Computed values

[LDA] ordered In0.5Al0.5S0.25Se0.75 [Pm, no. 6]: hole effective mass m_h* harmonically averaged over directions = 0.334 m0